Calculated properties

Calculations on an O_i-H_i pair in cubic yttrium oxide (charge 0, spin 1/2, about C1 symmetry, nucleus: Y with 7 O at 2.25 to 2.36 Å, 2.25 Å from the atom with the most spin) with DD-PBE0 on HSE06 geometries (remark: this charge is never the stable one; the isotropic part lacks core polarization) yield an isotropic ⁸⁹Y hyperfine coupling a of 8.54 MHz and an axial ⁸⁹Y hyperfine coupling b (A∥ = a + 2b) of -0.56 MHz.